Compound, System, Functional, Remark, Result
bare Ru(0001), "reaction RuCpEt(CO)2 → Ru(C5H5)Et(CO)* + CO* (RuCpEt(CO)2 = dicarbonyl(cyclopentadienyl)(ethyl)ruthenium) at a full inhibitor layer of (dimethylamino)trimethylsilane (bound by SiMe3(NMe2) → SiC5H14N* + ½ H2; 1.9 per nm²), less one molecule per cell,, 1.57 nm² cell, gas at 10 Pa", transition-state theory on optB88-vdW//r²SCAN+rVV10, "not checked against measurements; the product can fall back, so it assumes a further step that takes 1 s; with estimated vibrations", "log10 of the net rate per site in s⁻¹ at 150 °C, ignoring competing reactions 1.9; log10 of the net rate per site in s⁻¹ at 250 °C, ignoring competing reactions 1.7; log10 of the net rate per site in s⁻¹ at 350 °C, ignoring competing reactions 1.7"
amorphous SiO2 with 4.1×10¹⁴ OH/cm², "reaction O-H* + InMe3 → O-InMe2* + CH4 (InMe3 = trimethylindium), 1.45 nm² cell, gas at 10 Pa", transition-state theory on ωB97M-V//r²SCAN+rVV10, r2SCAN+rVV10 missed its lab check on sticking probabilities; one patch of a glass that a learned potential made; the slab has a lower form, "log10 of the net rate per site in s⁻¹ at 150 °C, ignoring competing reactions 3.8; log10 of the net rate per site in s⁻¹ at 250 °C, ignoring competing reactions 2.9; log10 of the net rate per site in s⁻¹ at 350 °C, ignoring competing reactions 2.3; log10 of the net rate per site in s⁻¹ at 450 °C, ignoring competing reactions 1.9"